Simulation summary

Task: estimate the HSE06 result for Tl2SrPbBr6 (R3) (remark: doubtful: it includes the strain energy of another functional's geometry).
Answer: energy of mixing from TlPbBr3 and TlSrBr3 in the R3c structure 3.881 meV/atom